Simulation summary

Cd1 Mg3 Te6 Zn2 (space group P1, #1), substitutional Sb impurity at the Te site (site 5 of 6), 1-in-24 replacement
functional: r2SCAN+D4
net magnetic moment of the simulation cell (spin only): 1 μ_B
maximum local spin moment: 0.290 μ_B

Ba1 Cu1 Se3 Y1 (010) surface (space group P21/m, #11), 4.1 Å thick
functional: HSE
calculated direct band gap: 2.933 eV

Ba3 Fe2 O9 Zr1 (space group P-3m1, #164), substitutional K impurity at the Ba site (site 2 of 2), 1-in-9 replacement
functional: PBEsol+DMFT
remark: doubtful: the cells may differ in a second way, such as a distortion that only some of them made, so their differences needn't come from the stated change
max. long-lived d moment (PM state): 4.550 μ_B
max. d-shell μ_inst: 4.597 μ_B

In3 Ir1 (space group Cmcm, #63), neutral In vacancy defect (3-fold site), 24-atom supercell
functional: optB88-vdW
density of states within about 0.4 eV of the Fermi energy: 0.428 states/eV per atom